* Au3Sn2Sb, (110)-oriented film, ~13 Å thick, indexed on the ordered crystal's axes, outermost Sn replaced by Ge: DFT (PBEsol) mean nearest-neighbour distance 2.626 Å, thickness between the outermost atoms 10.70 Å, minimum distance d_min from a substitution site to any atom in the rest of the slab 2.457 Å